{"formula": "Sc-Ag-Cu-Al compound ScAgCuAl", "sg": "F-43m, cubic", "case": "Pb atom occupying an Al lattice site (Pb_Al), 1 of 8 replaced", "xc": "DFT-PBEsol", "density of states within about 0.4 eV of the Fermi level [states/eV per atom]": 0.367}
{"formula": "MoP", "sg": "P3m1", "case": "Mg substituting for Mo, 1 in 18", "xc": "DFT-r2SCAN", "density of states within about 0.4 eV of the Fermi level [states/eV per atom]": 0.377}
{"formula": "Sr-Pt-Al compound SrPtAl6", "sg": "P4/mmm, tetragonal", "case": "Ag atom occupying a Pt lattice site (Ag_Pt), 1 of 4 replaced", "xc": "DFT-PBEsol", "density of states within about 0.4 eV of the Fermi level [states/eV per atom]": 0.287}
{"formula": "Ag4Al3", "sg": "R3m", "xc": "DFT-r2SCAN", "remark": "doubtful", "density of states within about 0.4 eV of the Fermi level [states/eV per atom]": 0.243}